At the PBE0-D3(BJ)/SMD//B3LYP-D4 level, the Si-O bond-breaking step in wet etching of SiO2 (modeled by the SiF3-OSi(OH)3 cluster) by liquid water (pure water, 6 explicit water molecules added, associative alternative to the lowest pathway identified) (remark: this method missed its lab check; rough, as a constrained structure stands in for a saddle) shows an activation free energy at 25 °C (largest rise from the reactants or any earlier minimum) of 32.7 kJ mol⁻¹.
According to ωB97M-V/SMD//B3LYP-D4, the attack of HF2⁻, accompanied by NH4⁺, that cleaves the Ge–Si bond of Ge(SiH3)3-SiH3 (a molecular model of SiGe) in water (3 additional explicit water molecules, 1 M preassociated etchant, direct pathway without adduct formation) (remark: this method missed its lab check; ωB97M-V's barriers for Ge and SiGe are far above those from measured etch rates) has an activation free energy at 25 °C (largest rise from the reactants or any earlier minimum) of 183.2 kJ mol⁻¹ and a log10 of the pseudo-first-order Eyring rate constant per bond in s⁻¹ at 25 °C and 1 mol/L preassociated etchant of -19.3.
At the LC-ωPBE-D3(BJ)/SMD//B3LYP-D4 level, the aqueous cleavage of the Si-N bond of Si(NH2)F2-NHSiH3 (a cluster model of silicon nitride) by H2F3⁻ (3 further explicit waters, etchant at 1 mol/L, associative path) (remark: this method missed its lab check; another path, with a much lower barrier, may be taken instead; ωB97M-V's Si-N barriers are far below those from measured etch rates) shows an activation free energy at 25 °C (largest rise from the reactants or any earlier minimum) of 40.2 kJ mol⁻¹ and a log10(k_Eyring/s⁻¹) per bond at 25 °C with 1 mol/L etchant of 5.7.
According to PBE0-D3(BJ)/SMD//B3LYP-D4, the aqueous cleavage of the Si-N bond of SiH(OH)2-NHSiH3 (a cluster model of silicon nitride) by H2PO4⁻ (3 further explicit waters, etchant at 1 mol/L, associative path) (remark: this method missed its lab check; ωB97M-V's Si-N barriers are far below those from measured etch rates) has an activation free energy at 25 °C (largest rise from the reactants or any earlier minimum) of 58.0 kJ mol⁻¹ and a log10(k_Eyring/s⁻¹) per bond at 25 °C with 1 mol/L etchant of 2.6.
According to LC-ωPBE-D3(BJ)/SMD//B3LYP-D4, aqueous H3PO4–H3O⁺ etching of the Si-O bond of Si(OH)2-O in the ring cluster Si(OH)2O(SiH2O)2 (model of strained SiO2) (with 3 extra water molecules treated explicitly, 1 mol L⁻¹ preassembled etchant, via an associative pathway) (remark: this method missed its lab check) has an activation free energy at 25 °C (largest rise from the reactants or any earlier minimum) of 64.7 kJ mol⁻¹ and a log10 of the pseudo-first-order Eyring rate constant per bond in s⁻¹ at 25 °C and 1 mol/L preassociated etchant of 1.5.
According to PBE0-D3(BJ)/SMD//B3LYP-D4, the aqueous wet-etch step in which two HF together break the Si-N bond of the SiCN model Si(CH3)(NH2)2-NHSiH3 (associative route in 1 M pre-associated etchant with 3 extra explicit solvent waters, an alternative to the lowest-lying route located) (remark: this method missed its lab check; ωB97M-V's Si-N barriers are far below those from measured etch rates) has an activation free energy at 25 °C (largest rise from the reactants or any earlier minimum) of 42.3 kJ mol⁻¹.
At the r²SCAN-D4/SMD//B3LYP-D4 level, the aqueous cleavage of the Si-Ge bond of SiH2-Ge on an edge of a ten-atom cage cut from silicon and capped with H, as on a (100) face, with Si elsewhere (a cluster model of SiGe) by water (direct mechanism in pure water, no adduct, 3 extra explicit H2O) (remark: this method missed its lab check; ωB97M-V's barriers for Ge and SiGe are far above those from measured etch rates) shows an activation free energy at 25 °C (largest rise from the reactants or any earlier minimum) of 91.1 kJ mol⁻¹ and a log₁₀(k_TST/s⁻¹) per bond (pure H₂O, 25 °C) of -3.2.
According to LC-ωPBE-D3(BJ)/SMD//B3LYP-D4, the attack of OH⁻, accompanied by N(CH3)4⁺, that cleaves the Ge–Si bond of GeH(SiH3)(OH)-SiH3 (a molecular model of SiGe) in water (3 additional explicit water molecules, 1 M preassociated etchant, direct pathway without adduct formation) (remark: this method missed its lab check; ωB97M-V's barriers for Ge and SiGe are far above those from measured etch rates) has an activation free energy at 25 °C (largest rise from the reactants or any earlier minimum) of 95.7 kJ mol⁻¹ and a log10 of the pseudo-first-order Eyring rate constant per bond in s⁻¹ at 25 °C and 1 mol/L preassociated etchant of -4.0.
At the ωB97M-V/SMD//B3LYP-D4 level, aqueous Al-N scission with OH⁻ as the etching species (Al(OH)2(H2O)-NH2 cluster for AlN) (3 extra explicit H2O, [etchant] = 1 M, hydrolysis pathway) (remark: this method missed its lab check; the metal has fewer neighbors than in many solids, so may react far more easily than its film; the metal may hold too few waters; ωB97M-V's barriers on metals are below measured ones) shows an activation free energy at 25 °C (largest rise from the reactants or any earlier minimum) of 3.9 kJ mol⁻¹ and a log10(k_Eyring/s⁻¹) per bond at 25 °C with 1 mol/L etchant of 12.1.
At the r²SCAN-D4/SMD//B3LYP-D4 level, the aqueous cleavage of the Ge-Ge bond of Ge(GeH3)(OH)2-GeH3 (a cluster model of germanium) by HF (4 further explicit waters, etchant at 1 mol/L, associative path) (remark: this method missed its lab check; ωB97M-V's barriers for Ge and SiGe are far above those from measured etch rates) shows an activation free energy at 25 °C (largest rise from the reactants or any earlier minimum) of 121.4 kJ mol⁻¹ and a log10(k_Eyring/s⁻¹) per bond at 25 °C with 1 mol/L etchant of -8.5.
According to r²SCAN-D4/SMD//B3LYP-D4, the aqueous oxidation of the Si-Si bond of Si(OH)3-SiH2PH2 (a cluster model of phosphorus-doped silicon) by peracetic acid (3 further explicit waters, etchant at 1 mol/L, multistep oxidation) (remark: this method missed its lab check) has an activation free energy at 25 °C (largest rise from the reactants or any earlier minimum) of 67.8 kJ mol⁻¹ and a log10(k_Eyring/s⁻¹) per bond at 25 °C with 1 mol/L etchant of 0.9.
At the ωB97M-V/C-PCM//B3LYP-D4 level, Si-N bond breaking by aqueous NH4⁺/HF2⁻ etchant in the Si nitride model cluster Si(OH)F2-NHSiH3 (associative route in 1 M pre-associated etchant with 3 extra explicit solvent waters, an alternative to the lowest-lying route located) (remark: this method missed its lab check; ωB97M-V's Si-N barriers are far below those from measured etch rates) shows an activation free energy at 25 °C (largest rise from the reactants or any earlier minimum) of 30.6 kJ mol⁻¹.